PBEsol predicts that In4GaAsSb4 [Imm2] (+2.4% biaxial strain in the (001) plane) has a frequency of the lowest Γ-point optical mode (negative values denote imaginary frequencies) of 34.41 cm⁻¹.
r2SCAN gives BaPdO3 [P63/mmc] an enthalpy of formation of -1.6 eV/atom.
PBEsol predicts that Ca2Ru [Fm-3m] has an enthalpy of formation of 0.5 eV/atom.
PET-MAD-S 1.6 (machine-learned potential) predicts that cubic TaRh<sub>7</sub> [Fm-3m] has an enthalpy of formation of -0.3 eV/atom.